First-principles data

1. ordered Mg$_{0.25}$Cd$_{0.75}$Te (I$\bar{4}$2m, tetragonal), neutral O interstitial defect, relative to the pure elements, supercell of 40 atoms: DFT-PBEsol formation enthalpy -0.86 eV
2. SrLaF$_5$ (P4/mmm, tetragonal): hybrid DFT (HSE06) volume 14.6 Å³ per atom
3. Fe6SiSn2 (P-62m): TASK calculated band gap 0.00 eV
4. (010)-oriented Cu$_2$GeTe$_3$ surface (Imm2, orthorhombic), slab thickness = 18.8 Å: DFT (r2SCAN) E$_{vac}$ − E$_F$ 4.69 eV
5. MoSCl$_3$ (P$\bar{1}$, triclinic): r²SCAN+D3(BJ) a-axis lattice constant 6.407 Å, cell parameter along the b axis 8.780 Å, lattice constant c 9.590 Å
6. ordered LaZnAl$_{0.5}$In$_{0.5}$ (Cm, monoclinic): BEEF-vdW near-Fermi-level density of states (DOS, window half-width ≈ 0.4 eV) 0.687 states/eV per atom, mixing enthalpy with respect to C2/m LaZnAl and C2/m LaZnIn 8.871 meV atom⁻¹
7. (100)-oriented Co$_3$NiSiGe surface (Pmn2$_1$, orthorhombic), slab thickness = 5.5 Å: DFT (r2SCAN) (remark: doubtful) E$_{vac}$ − E$_F$ 4.73 eV
8. V$_2$HfTa$_2$C$_5$ (R3m, rhombohedral): hybrid DFT (HSE06) near-Fermi-level density of states (DOS, window half-width ≈ 0.4 eV) 0.269 states/eV per atom
9. B2 TiRu (Pm$\bar{3}$m, cubic), Sn dopant on a Ti site, substitution level 1/16: r²SCAN+rVV10 (remark: doubtful: it includes the strain energy of another functional's geometry) substitutional energy 0.86 eV
10. Ca$_2$IrNiO$_6$ (C2/m, monoclinic), Pt dopant on an Ir site, substitution level 1/4: hybrid DFT (HSE06) calculated max. energy gap near E$_F$ 0.333 eV, calculated energy of the lowest unoccupied state relative to the highest occupied state 0.173 eV, total spin magnetic moment of the cell 13 μB, max. atomic spin moment m$_s$ 1.748 μB
11. HfTi$_2$Ni$_2$Si$_3$ (Pm, monoclinic), neutral antisite Hf on the Ni sublattice (3-fold site), relative to the pure elements, supercell of 32 atoms: r²SCAN+rVV10 formation enthalpy 1.01 eV
12. Hf$_5$C$_3$Sn$_2$ (C2/m, monoclinic), neutral vacant Hf site (site 3 of 3), calculated in a cell of 30 atoms: r²SCAN+SOC near-Fermi-level density of states (DOS, window half-width ≈ 0.4 eV) 0.288 states/eV per atom
13. AgAlSnSe4 (I-4), Cl substituting for Se, 1 in 20: hybrid DFT (HSE06) calculated max. energy gap near E$_F$ 0.885 eV, calculated energy of the lowest unoccupied state relative to the highest occupied state 0.885 eV, total spin magnetic moment of the cell 1 μB, max. atomic spin moment m$_s$ 0.215 μB; vs measured: undoped AgAlSnSe4 (tetragonal): band gap 1.85 eV
14. (110)-oriented MgGa$_5$ surface (C2/m, monoclinic), slab thickness = 11.0 Å: DFT (r2SCAN) (remark: doubtful) near-Fermi-level density of states (DOS, window half-width ≈ 0.2 eV) 0.336 states/eV per atom
15. (11$\bar{2}$0)-oriented Ti$_4$AuInC$_2$ surface (P$\bar{6}$m2, hexagonal), slab thickness = 7.7 Å: r²SCAN+SOC near-Fermi-level density of states (DOS, window half-width ≈ 0.2 eV) 0.673 states/eV per atom
16. ordered Mg$_{0.5}$Hg$_{0.25}$Zn$_{0.25}$Se$_{0.75}$S$_{0.25}$ (Cm, monoclinic): hybrid DFT (HSE06) CBM effective mass 0.17 m0
17. (11$\bar{2}$0)-oriented Cr$_2$AlC surface (R$\bar{3}$m, rhombohedral), slab thickness = 4.2 Å: DFT (r2SCAN) net magnetization 1.24 Bohr magnetons per atom
18. In2Al3P4Sb (R3m): sX-LDA CBM effective mass 0.13 m0
19. SrCa6Mg2 (P4/mmm), Cd substituting for Ca (site 2 of 3), 1 in 24: hybrid DFT (HSE06) near-Fermi-level density of states (DOS, window half-width ≈ 0.4 eV) 0.844 states/eV per atom
20. Rh$_6$BSn$_4$ (P6$_3$/mmc, hexagonal): HSEsol near-Fermi-level density of states (DOS, window half-width ≈ 0.4 eV) 0.181 states/eV per atom
21. Ga2Al3AsSb4 (Cm), (010) surface, 4.3 Å film: sX-LDA ionization potential (IP) 5.63 eV
22. K2NaZnF6 (Fm-3m): DFT (r2SCAN) ΔH$_f$ -2.63 eV/atom
23. Ag$_2$Al (P2/m, monoclinic), Hg dopant on an Ag site (next to 10 Ag and 2 Al), substitution level 1/16: r²SCAN+SOC near-Fermi-level density of states (DOS, window half-width ≈ 0.4 eV) 0.242 states/eV per atom
24. (001)-oriented PdNi$_2$B surface (Cmcm, orthorhombic), slab thickness = 13.3 Å: HSE03 calculated band gap 0.00 eV
25. SrCu (P6$_3$/mmc, hexagonal), Pd dopant on a Cu site (site 2 of 2), substitution level 1/16: r²SCAN+rVV10 near-Fermi-level density of states (DOS, window half-width ≈ 0.4 eV) 0.549 states/eV per atom
26. Mg$_2$Au$_3$AgHg$_3$ (Cm, monoclinic): WC (remark: doubtful: it includes the strain energy of another functional's geometry) mixing enthalpy with respect to C2/m Mg$_2$Au$_3$Ag$_4$ and C2/m Mg$_2$Au$_3$Hg$_4$ -46.53 meV atom⁻¹
27. (100)-oriented InGa$_2$P$_3$ surface (C2/m, monoclinic), slab thickness = 17.9 Å: MS-B86bl ionization potential (IP) 4.63 eV
28. Ba6CaMg (I4/mmm), (100) surface, 9.5 Å film: MACE-MPA-0 (machine-learned potential) E$_{surf}$ 0.27 J m⁻²
29. Sb$_2$Te$_5$, neutral antisite Sb on the Te sublattice (4-fold site) in a sheet, calculated in a cell of 35 atoms: SOGGA max. atomic spin moment m$_s$ 0.068 μB
30. Sc$_4$N$_2$Se$_3$ (C2/m, monoclinic), As dopant on a N site, substitution level 1/6: DFT (r2SCAN) substitutional energy 2.42 eV
31. Ru5Rh (R32), (10-10) surface, 8.1 Å film: hybrid DFT (HSE06) near-Fermi-level density of states (DOS, window half-width ≈ 0.2 eV) 0.962 states/eV per atom
32. Ba5Mg (C2/m), (100) surface, 13.6 Å film: hybrid DFT (HSE06) (remark: doubtful: it includes the strain energy of another functional's geometry) E$_{surf}$ 0.28 J m⁻²